formula; case; method; remark; result
clean Si(001)-2×1; band of the antisymmetric P-H stretch of PH2 bonded to Ge (one mode per cell) at the reacting site after the step PH3(g) → PH2* + H* (at the two atoms of one dimer (bare Ge and bare Ge)), 2.4 nm² cell; r2SCAN+rVV10; the product may have lower forms; "d_avg of the bonds involved in the stretching mode 1.424 Å; longitudinal Cartesian force constant between the bonded atoms 19.6 eV/Å²"
hydrogen-terminated germanium (100)-(2×1) with one hydrogen atom at each end of every dimer; "band of the N-C stretch of CH2 bonded to C and N (mixed with the N-C stretch of CH3 bonded to N; skeletal bend at Hf bonded to Ge and three N; one mode per cell) at the reacting site after the step Ge-H* + Hf(NEtMe)4 → Ge-Hf(NEtMe)3* + HNEtMe, 1.3 nm² cell"; DFT-PBEsol; the product may have lower forms; d_avg of the bonds involved in the stretching mode 1.450 Å
β-Si3N4(0001) with 6.0 NH2 and 6.0 NH per nm²; band of the antisymmetric C-H stretch of CH3 bonded to O (5 modes per cell) at the reacting site after the step N-H* + Hf(OMe)4 → N-Hf(OMe)3* + MeOH, 1.5 nm² cell; r2SCAN+rVV10; the product may have lower forms; "d_avg of the bonds involved in the stretching mode 1.100 Å; longitudinal Cartesian force constant between the bonded atoms 27.5 eV/Å²"
hydroxylated α-cristobalite SiO2(101) (single silanols, 4.9 OH/nm²); band of the antisymmetric C-H stretch of CH3 bonded to C (2 modes per cell) at the reacting site after the step O-H* + Si(nPr)(OMe)3 → O-Si(nPr)(OMe)2* + MeOH, 1.6 nm² cell; DFT-PBEsol; the product may have lower forms; d_avg of the bonds involved in the stretching mode 1.104 Å
hydroxylated α-Al2O3(0001), with 15.3 bridging OH per nm²; "band of the O-H stretch of hydrogen-bonded OH bonded to two Al (the lower in wavenumber of 2 such; one mode per cell) at the reacting site after the step O-H* + Hf(MeCp)2Me(OMe) → O-Hf(MeCp)2(OMe)* + CH4, 1.4 nm² cell"; DFT-PBEsol; the product may have lower forms; d_avg of the bonds involved in the stretching mode 0.993 Å